BLYP gives TiMnIrSn (F-43m) an average volume per atom of 15.9 Å3/atom.

vdW-DF3-opt2 predicts that SnGe$_{5}$Pb$_{2}$ (Pmm2) has a density of states within about 0.2 eV of the Fermi energy of 0.144 states/eV per atom.

HSE06 predicts that scheelite-type SrMoO$_{4}$ (I4$_{1}$/a) (pressurized to 4 GPa) has a computed energy band gap of 5.38 eV.

r²SCAN predicts that Ca2N2S (C2/c) (at 4 GPa) has a density of states within about 0.2 eV of the Fermi energy of 0.488 states/eV per atom.

r²SCAN gives Hf$_{10}$Ga$_{6}$N (P-31m) (shear strain of +0.75% between the [11-20] and [1-100] directions) a density of states within about 0.4 eV of the Fermi energy of 0.606 states/eV per atom, a ΔE vs. the undeformed cell of 0.222 meV/atom and a stress in shear of 0.564 GPa.

r²SCAN gives Cu$_{2}$CdSiSe$_{2}$Te$_{2}$ (C2) (uniaxial strain ε = -1% along [001]) a m$_{h}$* (harmonic average over directions) of 0.232 m_0, a ΔE vs. the undeformed cell of 0.361 meV/atom and a uniaxial stress (tension positive) of -0.434 GPa.

optB88-vdW predicts that C$_{4}$H$_{9}$N$_{5}$ (C2/c) (-1% biaxial strain parallel to (001)) has an electron effective mass m* of 5.49 m_0.

PET-OMat-S (machine-learned potential) predicts that TiTa$_{4}$Mo (F-43m) has a longitudinal wave velocity of the polycrystalline aggregate of 4.377 km/s, a polycrystalline shear wave velocity of 2.104 km/s and a Debye temperature from elastic constants of 265.9 K.